Simulation summary

[DFT-HSE06] Ba₃TiO₅ (P4/ncc, no. 130): theoretical minimum direct band gap = 4.34 eV, theoretical E_g^SOC = 4.33 eV
[DFT (LDA)] La5Ge3 (P63/mcm), compare: mixture: V_0 (LDA) = 28.22 A^3/atom, LDA formation energy = -0.675 eV per atom, maximum local magnetic moment (LDA) = 0.00 μ_B
[DFT-r2SCAN] Hf₃TaN₂ (Cmcm, no. 63), neutral vacancy on the N sublattice: ΔM_tot per vacancy = 0.00 μ_B
[DFT-r2SCAN] Hf3Ni7 (P-1): heat of formation = -0.46 eV per atom